magnesium zinc sulfide (MgZn2S3) (space group #156) by GGA-PBEsol -> bulk modulus 70 GPa
BaPdNiSi (space group R3m), on the lattice of BaPdNiGa by r2SCAN+rVV10 -> calculated band gap 0.00 eV
TaW3 (space group P4/nmm) by GGA-PBEsol -> density of states within about 0.2 eV of the Fermi level 0.325 states/eV per atom, shear modulus (Hill average) 136.2 GPa, Young's modulus (Hill average) 353.8 GPa, elastic constant C11 501.0 GPa, elastic constant C12 185.5 GPa, elastic constant C13 196.2 GPa
intermetallic HfTaAl4 (space group #216) by HSE06 -> calculated band gap 0.00 eV
potassium strontium iridium hydride (KSrIrH6) (space group #216) by GGA-PBEsol -> mean electron mass 0.59 m_e
KTlI2 (space group R3m) by r²SCAN (remark: without LO-TO splitting) -> top optical phonon 110 cm-1
intermetallic ZrTa2 (space group #227) by r²SCAN -> volume 20.2 Å³/atom
Mg2NF (space group I41/amd), +1% biaxial strain in the (110) plane by GGA-PBEsol (remark: without LO-TO splitting) -> top optical phonon 554 cm-1
Li2MgHgF6 (space group R3) by r²SCAN -> static permittivity 8.7
Be3HgS3Se (space group #160) by PET-MAD-S 1.6+D3(BJ) (machine-learned potential) -> lowest optical phonon at the zone centre (negative if imaginary) 25.50 cm⁻¹
strontium iridium rhodium oxide (SrIrRhO6) (space group #149) by LDA (remark: doubtful) -> energy of formation -1.63 eV/atom
copper germanium sulfide (Cu2GeS3) (space group #44), -2.25% uniaxial strain along [010] by HSE06 -> lowest optical phonon at the zone centre (negative if imaginary) 68.49 cm⁻¹
MoGe2C3 (space group #156) by r²SCAN -> density of states within about 0.2 eV of the Fermi level 0.198 states/eV per atom
Pd3HgO6 (space group Cmmm), on the lattice of Pd3ZnO6 by HSE06 -> calculated smallest direct gap 1.396 eV
intermetallic FeNi5 (space group #65) by r²SCAN -> density of states within about 0.2 eV of the Fermi level 0.687 states/eV per atom, spin polarisation near the Fermi level -55.96 %, largest spin moment on one atom 3.163 μB
thallium scandium telluride (TlScTe2) (space group #160) by BLYP -> hole mass (harmonic mean over directions) 0.262 m_e
ordered Cs0.5K0.5CdAs0.25P0.75 (space group #8), at 0.5 GPa by CAM-B3LYP -> calculated smallest direct gap 3.145 eV
ordered Ba0.5Sr0.25Ca0.25Te (space group #139) by r²SCAN -> mean electronic relative permittivity 5.472, long-wavelength refractive index (mean over directions) 2.339, birefringence (extraordinary less ordinary index) 0.000
platinum dioxide (PtO2) (space group #164), on the lattice of NiO2 by HSE06+D3 -> lowest optical phonon at the zone centre (negative if imaginary) 630.6 cm⁻¹
tetragonal lead titanate, +2.4% shear strain between [100] and [001] by PBEsol on HSE06 bands with spin–orbit coupling -> hole mobility at 300 K (mean over directions) 60.52 cm²/(V s)
ordered Sr0.5Ca0.5AuGa (space group #164) by optPBE-vdW -> calculated band gap 0.00 eV
magnesium zirconium copper germanide (Mg2ZrCu4Ge) (space group #123) by r²SCAN -> volume 15.3 Å³/atom
Zn3S2Te (space group I-4m2) by TASK (remark: doubtful) -> hole mass (harmonic mean over directions) 0.382 m_e
Y4AsP2Se (space group #10), -1.5% biaxial strain in the (001) plane by BEEF-vdW -> volume 23.2 Å³/atom